Simulation summary

Compound  Symmetry  Theory  Direction-averaged hole mass m$_{h}$ (harmonic mean) [m_e]
Bi$_{4}$P$_{2}$Se$_{3}$  P$\bar{3}$m1  TASK  0.287